[DFT (r2SCAN)] In2O3 in the amorphous phase, O atom (bonded to 4 In; 2.71 Å from the defect) at interstitial H (charge -1; as a hydroxyl; nearest metals In at 2.3 Å, In at 2.6 Å, In at 2.7 Å, In at 2.9 Å and In at 3.0 Å) (remark: not checked against measurements; a learned potential made the glass; metals trap two of the electrons, and in HSE06 such forms are almost never as stable as charge +1; includes a lasting rearrangement of the glass; without the cell's charged background, about 0.2 eV higher per unit of positive charge; with the core hole its sign may differ): initial-state O 1s binding energy relative to the average for oxygen in the defect-free film = 0.51 eV, ΔEB(O 1s, initial state) with respect to the same site in the defect-free cell = 0.02 eV
[DFT (r2SCAN)] amorphous In-Ga-Zn oxide (In:Ga:Zn = 1:4:1), O atom (bonded to 3 Ga; 3.09 Å from the defect) at an O vacancy (charge 0; the missing O was bonded to 1 In, 1 Ga and 1 Zn; nearest metals Ga at 1.5 Å, In at 1.6 Å, Zn at 2.2 Å, Ga at 3.3 Å and Ga at 3.6 Å) (remark: not checked against measurements; a learned potential made the glass; with the core hole its sign may differ): initial-state O 1s binding energy relative to the average for oxygen in the defect-free film = 0.27 eV, ΔEB(O 1s, initial state) with respect to the same site in the defect-free cell = -0.04 eV